Calculated properties

According to PBEsol, Si7Ge2Sn5 (R3m) (-0.8% biaxial strain in the (10-10) plane) has an atomic volume of 25.0 Å³ per atom.